hexagonal Ge3N4 (space group P63/m, hexagonal) (isostructural with β-Si3N4, [2-1-10] tensile strain under uniaxial stress conditions) was studied in r²SCAN (remark: this method missed its lab check), where its ideal strength to Young's modulus ratio equals 0.182.